DFT results

[DFT (r2SCAN)] beta-Co: net magnetic moment = 1.83 μB per atom [experimental value: saturation moment per atom 1.7 μB (fcc, approximate value)]
[PBE0@PBE] In2AlSb3 [Imm2]: computed smallest direct gap = 1.323 eV
[DFT (PBE)] hafnium vanadium oxide (HfVO4) [P-4m2, #115], pressure: 20 GPa: net magnetic moment = 0.17 μB per atom
[DFT (PBE)] scandium gallium aluminum nitride (Sc3Ga2AlN6) [Cm, #8]: computed smallest direct gap = 2.430 eV